* Y2CF2 (No. 164): DFT-PBEsol computed smallest direct gap 1.208 eV
* NaKRbP (No. 186): DFT (LDA) computed smallest direct gap 0.410 eV
* Ca3Al3Ge2NbO14 (No. 150): DFT-PBEsol computed smallest direct gap 3.842 eV
* C8H9NSe (No. 2), (001) in-plane biaxial strain of +1.5%, no out-of-plane cell relaxation: HSEsol computed smallest direct gap 2.917 eV
* GeCl2Br2 (C2/c), at 6 GPa: DFT (LDA) computed smallest direct gap 2.891 eV
* TiPb2O4 (No. 139): DFT-PBEsol computed smallest direct gap 1.374 eV
* CaSbO3 (No. 148), +1.5% shear deformation between [11-20] and [0001]: PBE0 computed smallest direct gap 3.784 eV, median energy of the optical transitions 8.471 eV
* Al2In4P3As3 (No. 156): DFT (LDA) computed smallest direct gap 0.417 eV